Computed values

ScOCl [Pmmn], temperature: 300; Boltzmann equation in PET-OMAD, on a structure that the potential relaxed and DFT didn't; κ-weighted median phonon MFP (MLIP, BTE, 300 K): 17.3 nm
S<sub>2</sub>Sc<sub>2</sub>Te [Immm], temperature: 300; Boltzmann equation in PET-OMAD (on a structure that the potential relaxed and DFT didn't); κ-weighted median phonon MFP (MLIP, BTE, 300 K): 23.9 nm
CuRu<sub>2</sub>Sb<sub>3</sub>Ti<sub>3</sub> [Imm2], temperature: 300; Boltzmann equation in PET-MAD (on a structure that the potential relaxed and DFT didn't); κ-weighted median phonon MFP (MLIP, BTE, 300 K): 59.2 nm
Na<sub>2</sub>O<sub>3</sub>Si [Cmc2<sub>1</sub>], temperature: 300; Boltzmann equation in PET-MAD (on a structure that the potential relaxed and DFT didn't); κ-weighted median phonon MFP (MLIP, BTE, 300 K): 17.8 nm